Simulation summary

## Si(111), with one H on each top Si atom, ordered monolayer of the alkene C13H24 (Si-H* + R-CH=CH2 → Si-CH2CH2R*, R = undec-10-enyl), 3.13 molecules per nm², 2 per cell
optB88-vdW on rev-vdW-DF2 geometries results
remark: not checked against measurements
monolayer formation energy per molecule from the uncoated substrate and the vapor (negative values favorable): -2.51 eV

## clean Pt(111), ordered monolayer of the phosphonic acid C11H25O3P (R-PO(OH)2 → RPO3H* + ½ H2, R = undecyl), 3.75 molecules per square nanometre, with 1 in the computational cell
optB88-vdW on rev-vdW-DF2 geometries results
remark: not checked against measurements
monolayer formation energy per molecule from the uncoated substrate and the vapor (negative values favorable): -2.17 eV

## bare rutile SnO2(110), ordered monolayer of the sulfonic acid C12H26O3S (R-SO3H → RSO3* + H*, R = dodecyl, H* on a surface anion), 4.66 molecules per nm², 2 per cell
BEEF-vdW on rev-vdW-DF2 geometries results
remark: not checked against measurements; sensitive to the slab's thickness; not every molecule is bonded to the surface
monolayer formation energy per molecule from the uncoated substrate and the vapor (negative values favorable): -2.40 eV

## unfunctionalized NiAl(110), ordered monolayer of the alkyne C10H18 (R-C≡CH → RCC* + ½ H2, R = octyl), 4.33 molecules per square nanometre, with 1 in the computational cell
r2SCAN+rVV10 on rev-vdW-DF2 geometries results
remark: not checked against measurements
monolayer formation energy per molecule from the uncoated substrate and the vapor (negative values favorable): -2.11 eV
bare-substrate work function: 4.90 eV

## clean Ti(0001), ordered monolayer of the thiol C4H10S (R-SH → RS* + ½ H2, R = butyl), 5.39 molecules per square nanometre, with 2 in the computational cell
optB88-vdW on rev-vdW-DF2 geometries results
remark: not checked against measurements; r2SCAN+rVV10's magnetism here may be an artefact; without spin, though the layer may be magnetic
monolayer formation energy per molecule from the uncoated substrate and the vapor (negative values favorable): -3.19 eV

## clean Al(111), ordered monolayer of the phosphonic acid C18H39O3P (R-PO(OH)2 → RPO3* + H2, R = octadecyl), 3.63 molecules per square nanometre, with 1 in the computational cell
r2SCAN+rVV10 on rev-vdW-DF2 geometries results
remark: not checked against measurements; a thicker slab binds a little more weakly
monolayer formation energy per molecule from the uncoated substrate and the vapor (negative values favorable): -4.72 eV

## clean Ru(0001), ordered monolayer of the carboxylic acid C12H25NO2 (R-COOH → RCOO* + ½ H2, R = 11-aminoundecyl), 4.54 molecules per square nanometre, with 2 in the computational cell
rev-vdW-DF2 results
remark: not checked against measurements
monolayer formation energy per molecule from the uncoated substrate and the vapor (negative values favorable): -2.26 eV
monolayer formation energy per unit area from the uncoated surface and the gas (negative if favourable): -10.2 eV/nm²
bare-substrate work function: 5.34 eV

## unfunctionalized AlN(10-10), ordered monolayer of the carboxylic acid C12H24O3 (R-COOH → RCOO* + H*, R = 11-hydroxyundecyl, H* on a surface anion), 4.32 molecules per square nanometre, with 2 in the computational cell
rev-vdW-DF2 results
remark: not checked against measurements
monolayer formation energy per molecule from the uncoated substrate and the vapor (negative values favorable): -4.99 eV
monolayer formation energy per unit area from the uncoated surface and the gas (negative if favourable): -21.5 eV/nm²

## unfunctionalized TiC(100), ordered monolayer of the phosphonic acid C4H11O3P (R-PO(OH)2 → RPO3H* + ½ H2, R = butyl), 4.29 molecules per square nanometre, with 2 in the computational cell
rev-vdW-DF2 results
remark: not checked against measurements
monolayer formation energy per molecule from the uncoated substrate and the vapor (negative values favorable): -2.03 eV
monolayer formation energy per unit area from the uncoated surface and the gas (negative if favourable): -8.7 eV/nm²
bare-substrate work function: 4.69 eV

## bare Ta(110), ordered monolayer of the carboxylic acid C12H22O2 (R-COOH → RCOO* + ½ H2, R = undec-10-enyl), 3.72 molecules per nm², 2 per cell
BEEF-vdW on rev-vdW-DF2 geometries results
remark: not checked against measurements; a carboxylate has bent over, and binds through its carbon too
monolayer formation energy per molecule from the uncoated substrate and the vapor (negative values favorable): -3.59 eV

## clean W(110), ordered monolayer of the phosphonic acid C7H9O3P (R-PO(OH)2 → RPO3H* + ½ H2, R = benzyl), 4.72 molecules per square nanometre, with 2 in the computational cell
rev-vdW-DF2 results
remark: not checked against measurements
monolayer formation energy per molecule from the uncoated substrate and the vapor (negative values favorable): -3.00 eV
monolayer formation energy per unit area from the uncoated surface and the gas (negative if favourable): -14.2 eV/nm²
bare-substrate work function: 5.07 eV

## bare Ni(111), ordered monolayer of the phosphonic acid C11H23O3P (R-PO(OH)2 → RPO3H* + ½ H2, R = undec-10-enyl), 3.85 molecules per nm², 1 per cell
r2SCAN+rVV10 on rev-vdW-DF2 geometries results
remark: not checked against measurements
monolayer formation energy per molecule from the uncoated substrate and the vapor (negative values favorable): -2.63 eV
bare-substrate work function: 5.00 eV

## pristine (110) surface of rutile TiO2, ordered monolayer of the sulfonic acid C4H10O3S (R-SO3H → RSO3* + H*, R = butyl, H* on a surface anion), 5.23 molecules per square nanometre, with 2 in the computational cell
rev-vdW-DF2 results
remark: not checked against measurements; sensitive to the slab's thickness; not every molecule is bonded to the surface; protons moved, so the layer isn't quite the equation's product
monolayer formation energy per molecule from the uncoated substrate and the vapor (negative values favorable): -1.71 eV
monolayer formation energy per unit area from the uncoated surface and the gas (negative if favourable): -8.9 eV/nm²

## unfunctionalized MgO(100), ordered monolayer of the amine C12H27N (R-NH2 → RNH2*, R = dodecyl), 3.25 molecules per square nanometre, with 2 in the computational cell
rev-vdW-DF2 results
remark: not checked against measurements
monolayer formation energy per molecule from the uncoated substrate and the vapor (negative values favorable): -1.53 eV
monolayer formation energy per unit area from the uncoated surface and the gas (negative if favourable): -5.0 eV/nm²

## bare ZnO(10-10) in the wurtzite structure, ordered monolayer of the alcohol C8H18O (R-OH → RO* + H*, R = octyl, H* on a surface anion), 4.47 molecules per square nanometre, with 3 in the computational cell
r2SCAN+rVV10 on rev-vdW-DF2 geometries results
remark: not checked against measurements; protons moved, so the layer isn't quite the equation's product
monolayer formation energy per molecule from the uncoated substrate and the vapor (negative values favorable): -2.07 eV

## clean Cu(100), ordered monolayer of the alkyne C8H6 (R-C≡CH → RCC* + ½ H2, R = phenyl), 5.26 molecules per square nanometre, with 2 in the computational cell
rev-vdW-DF2 results
remark: not checked against measurements
monolayer formation energy per molecule from the uncoated substrate and the vapor (negative values favorable): -1.23 eV
monolayer formation energy per unit area from the uncoated surface and the gas (negative if favourable): -6.5 eV/nm²
bare-substrate work function: 4.81 eV

## bare TiN(100), ordered monolayer of the carboxylic acid C7HF5O2 (R-COOH → RCOO* + ½ H2, R = pentafluorophenyl), 2.8 molecules per nm², 1 per cell
BEEF-vdW on rev-vdW-DF2 geometries results
remark: not checked against measurements
monolayer formation energy per molecule from the uncoated substrate and the vapor (negative values favorable): -2.42 eV
bare-substrate work function: 3.15 eV

## bare β-Ga2O3(010), ordered monolayer of the sulfonic acid C18H38O3S (R-SO3H → RSO3* + H*, R = octadecyl, H* on a surface anion), 2.91 molecules per nm², 2 per cell
r2SCAN+rVV10 on rev-vdW-DF2 geometries results
remark: not checked against measurements; the uncoated surface has a lower, rebuilt form
monolayer formation energy per molecule from the uncoated substrate and the vapor (negative values favorable): -4.63 eV

## bare tetragonal SrTiO3(001), SrO-ended, ordered monolayer of the phosphonic acid C18H39O3P (R-PO(OH)2 → RPO3H* + H*, R = octadecyl, H* on a surface anion), 4.95 molecules per square nanometre, with 3 in the computational cell
rev-vdW-DF2 results
remark: not checked against measurements
monolayer formation energy per molecule from the uncoated substrate and the vapor (negative values favorable): -4.17 eV
monolayer formation energy per unit area from the uncoated surface and the gas (negative if favourable): -20.7 eV/nm²

## bare RuAl(110), ordered monolayer of the thiol C11H24OS (R-SH → RS* + ½ H2, R = 11-hydroxyundecyl), 5.32 molecules per nm², 2 per cell
optB88-vdW on rev-vdW-DF2 geometries results
remark: not checked against measurements; r2SCAN+rVV10's magnetism here may be an artefact
monolayer formation energy per molecule from the uncoated substrate and the vapor (negative values favorable): -3.35 eV

## pristine (110) surface of rutile GeO2, ordered monolayer of C6H6O (R-OH → RO* + H*, R = phenyl, H* on a surface anion), 4.2 molecules per square nanometre, with 3 in the computational cell
BEEF-vdW on rev-vdW-DF2 geometries results
remark: not checked against measurements; sensitive to the slab's thickness; protons moved, so the layer isn't quite the equation's product
monolayer formation energy per molecule from the uncoated substrate and the vapor (negative values favorable): -0.93 eV

## clean Rh(111), ordered monolayer of the thiol C11H25NS (R-SH → RS* + ½ H2, R = 11-aminoundecyl), 4.6 molecules per square nanometre, with 2 in the computational cell
r2SCAN+rVV10 on rev-vdW-DF2 geometries results
remark: not checked against measurements
monolayer formation energy per molecule from the uncoated substrate and the vapor (negative values favorable): -3.11 eV
bare-substrate work function: 5.25 eV

## bare θ-TaN(0001), ending in Ta, ordered monolayer of the amine C12H27N (R-NH2 → RNH2*, R = dodecyl), 3.84 molecules per nm², 2 per cell
BEEF-vdW on rev-vdW-DF2 geometries results
remark: not checked against measurements; the uncoated surface has a lower, rebuilt form
monolayer formation energy per molecule from the uncoated substrate and the vapor (negative values favorable): -1.53 eV

## unfunctionalized GaN(10-10), ordered monolayer of the sulfonic acid C4H10O3S (R-SO3H → RSO3* + H*, R = butyl, H* on a surface anion), 4.06 molecules per square nanometre, with 2 in the computational cell
rev-vdW-DF2 results
remark: not checked against measurements
monolayer formation energy per molecule from the uncoated substrate and the vapor (negative values favorable): -3.70 eV
monolayer formation energy per unit area from the uncoated surface and the gas (negative if favourable): -15.0 eV/nm²